Simulation summary

Calculations on the surface reaction CH3CH* + O* ⟶ CH2CH* + OH* on the Mo(110) slab with harmonic transition-state theory on rev-vdW-DF2 (remark: this method missed its lab check on barriers) yield a log10 of the forward rate constant in s⁻¹ (200 °C, per site at unit coverages) of -0.1, a log10 of the forward rate constant in s⁻¹ (300 °C, per site at unit coverages) of 2.2, a log10 of the forward rate constant in s⁻¹ (400 °C, per site at unit coverages) of 3.8 and a log10 of the backward rate constant in s⁻¹ (300 °C, per site at unit coverages) of 5.9.
With harmonic transition-state theory on r2SCAN+rVV10//rev-vdW-DF2, we obtain for the surface reaction CCN_ads → CN_ads + C_ads at the Al/Ir-terminated (110) surface of IrAl (remark: the same calculation in rev-vdW-DF2 missed its lab check on barriers; the surface itself rearranges) a log10 of the forward rate constant in s⁻¹ (200 °C) of -1.3, a log10 of the forward rate constant in s⁻¹ (300 °C) of 1.2, a log10 of the forward rate constant in s⁻¹ (400 °C) of 2.9 and a log10 of the backward rate constant in s⁻¹ (300 °C, per site at unit coverages) of -0.2.
Calculations on the H-transfer step from adsorbed Rh(CH2CHCHCH2) to the Rh(211) surface, Rh(CH2CHCHCH2)* → Rh(CH2CHCCH2)* + H* with harmonic transition-state theory on RPBE//rev-vdW-DF2 yield a log10 of the forward rate constant in s⁻¹ (200 °C) of 3.7, a log10 of the forward rate constant in s⁻¹ (300 °C) of 5.3, a log10 of the forward rate constant in s⁻¹ (400 °C) of 6.4 and a log10 of the backward rate constant in s⁻¹ (300 °C, per site at unit coverages) of 6.4.
Calculations on the reaction Ti(CH3CH(CH3)O)4* → Ti(CH3CH(CH3)O)3(CH3C(CH3)O)* + H* on Al-terminated γ-TiAl(110) with harmonic transition-state theory on optB88-vdW//rev-vdW-DF2 (remark: the same calculation in rev-vdW-DF2 missed its lab check on barriers) yield a log10 of the forward rate constant in s⁻¹ (200 °C) of -2.1, a log10 of the forward rate constant in s⁻¹ (300 °C) of 0.7, a log10 of the forward rate constant in s⁻¹ (400 °C) of 2.6, a log10 of the backward rate constant in s⁻¹ (300 °C, per site at unit coverages) of 1.9 and a log10 of the reaction probability per collision from the gas (300 °C) of 0.0.
Calculations on CH2NH2(ad) → CHNH2(ad) + H(ad) on β-Mo2N(001) (Mo/N-terminated) with harmonic transition-state theory on optB88-vdW//rev-vdW-DF2 (remark: the same calculation in rev-vdW-DF2 missed its lab check on barriers; the program warned about an electronic state) yield a log10 of the forward rate constant in s⁻¹ (200 °C) of 5.6, a log10 of the forward rate constant in s⁻¹ (300 °C) of 6.8 and a log10 of the forward rate constant in s⁻¹ (400 °C) of 7.6.
Calculations on dissociation of adsorbed CH3CH into CH2CH* and H* on Si-terminated NiSi2(111) with harmonic transition-state theory on r2SCAN+rVV10//rev-vdW-DF2 (remark: the same calculation in rev-vdW-DF2 missed its lab check on barriers) yield a log10 of the forward rate constant in s⁻¹ (200 °C) of 8.2, a log10 of the forward rate constant in s⁻¹ (300 °C) of 9.1, a log10 of the forward rate constant in s⁻¹ (400 °C) of 9.7 and a log10 of the backward rate constant in s⁻¹ (300 °C, per site at unit coverages) of 6.0.
Calculations on the reaction Al(CH3CH(CH2)CH3)2(iPr-amd)* → Al(CH3CH(CH2)CH3)2* + iPr-amd* on Al-terminated θ-CuAl2(001) (iPr-amd: N,N'-diisopropylacetamidinate) with harmonic transition-state theory on r2SCAN+rVV10//rev-vdW-DF2 (remark: the same calculation in rev-vdW-DF2 missed its lab check on barriers) yield a log10 of the forward rate constant in s⁻¹ (200 °C) of 5.6, a log10 of the forward rate constant in s⁻¹ (300 °C) of 6.5, a log10 of the forward rate constant in s⁻¹ (400 °C) of 7.1, a log10 of the backward rate constant in s⁻¹ (300 °C, per site at unit coverages) of 4.3 and a log10 of the reaction probability per collision from the gas (300 °C) of -3.2.
Calculations on the reaction Mo(N(CH3)2)4* → Mo(N(CH3)2)3* + N(CH3)2* on Si-terminated hexagonal MoSi2(10-11) with harmonic transition-state theory on r2SCAN+rVV10//rev-vdW-DF2 (remark: the same calculation in rev-vdW-DF2 missed its lab check on barriers; the saddle has no imaginary mode on a rigid slab; further bonds break past the saddle) yield a log10 of the forward rate constant in s⁻¹ (200 °C) of 12.1, a log10 of the forward rate constant in s⁻¹ (300 °C) of 12.2, a log10 of the forward rate constant in s⁻¹ (400 °C) of 12.4, a log10 of the backward rate constant in s⁻¹ (300 °C, per site at unit coverages) of -4.3 and a log10 of the reaction probability per collision from the gas (300 °C) of 0.0.
With harmonic transition-state theory on optB88-vdW//rev-vdW-DF2, we obtain for dissociation of adsorbed SiHCl3 into SiHCl2* and Cl* on Si-terminated CoSi2(111) (remark: the same calculation in rev-vdW-DF2 missed its lab check on barriers) a log10 of the forward rate constant in s⁻¹ (200 °C) of 0.6, a log10 of the forward rate constant in s⁻¹ (300 °C) of 2.7, a log10 of the forward rate constant in s⁻¹ (400 °C) of 4.1, a log10 of the backward rate constant in s⁻¹ (300 °C, per site at unit coverages) of -2.1 and a log10 of the reaction probability per collision from the gas (300 °C) of -9.2.
Calculations on the reaction W((CH3)3CN)(N(CH3)2)2* → W((CH3)3CN)(N(CH3)2)* + N(CH3)2* on W(110) with harmonic transition-state theory on optB88-vdW//rev-vdW-DF2 (remark: the same calculation in rev-vdW-DF2 missed its lab check on barriers) yield a log10 of the forward rate constant in s⁻¹ (200 °C) of 2.7, a log10 of the forward rate constant in s⁻¹ (300 °C) of 4.6, a log10 of the forward rate constant in s⁻¹ (400 °C) of 6.0 and a log10 of the backward rate constant in s⁻¹ (300 °C, per site at unit coverages) of -0.6.
With harmonic transition-state theory on optB88-vdW//rev-vdW-DF2, we obtain for the F-transfer step from adsorbed CFO to the Ir(111) surface, CFO* → CO* + F* (remark: the same calculation in rev-vdW-DF2 missed its lab check on barriers) a log10 of the forward rate constant in s⁻¹ (200 °C) of 10.9, a log10 of the forward rate constant in s⁻¹ (300 °C) of 11.4, a log10 of the forward rate constant in s⁻¹ (400 °C) of 11.7 and a log10 of the backward rate constant in s⁻¹ (300 °C, per site at unit coverages) of 3.7.
Calculations on the surface reaction RuHCl(CO)3* + H* ⟶ RuCl(CO)3* + H2* on the Ru(0001) slab with harmonic transition-state theory on rev-vdW-DF2 (remark: this method missed its lab check on barriers; a ligand is bound by another atom than usual; only an estimate, as no saddle converged) yield a log10 of the forward rate constant in s⁻¹ (200 °C, per site at unit coverages) of 5.6, a log10 of the forward rate constant in s⁻¹ (300 °C, per site at unit coverages) of 7.3 and a log10 of the forward rate constant in s⁻¹ (400 °C, per site at unit coverages) of 8.5.